## interstitial H near the interface of GeO2 on Ge(111), 5.8 Å into the amorphous GeO2 from interface 1, bonded to 1 O at charge +1, bonded to 1 O at charge -1
HISS results
remark: one site in one model; a metastable level in HSE06; includes a wider rearrangement of the stack; the H stays a proton, with its electrons on the stack's own atoms; the same calculation in HSE06 missed its lab check
transition level above valence band of Ge (0/-1): 0.63 eV